Calculations on a Ta-for-Hf substitution neighboring a Ba-for-Hf substitution in m-HfO2 (charge -2, spin 1/2, about C1 symmetry, nucleus: O with 1 Ta at 2.06 Å and 2 Hf at 2.08 to 2.14 Å, 2.06 Å from the atom with the most spin) with r2SCAN on HSE06 geometries yield a ¹⁷O C_Q of 1.86 MHz and a Voronoi atomic spin population ρ of 0.036 electrons. With B3LYP-D4/C-PCM with no outer waters, we obtain for [RuO2(C6H6O7)(H2O)] in water (trigonal bipyramidal, triplet, ligand bound by 1 alcohol O and 1 carboxyl O, protonated at carboxyl O ×2; ligand, in any protonation state: citrate) a largest harmonic vibrational wave number ν̃ of 3768 1/cm.